Computed values

monoclinic Ti4PAsBi2 [P2/m] | DFT-HSE06 | calculated energy gap 0.00 eV
Li2PbO3 [C2/c] | r2SCAN+rVV10 | calculated energy gap 1.71 eV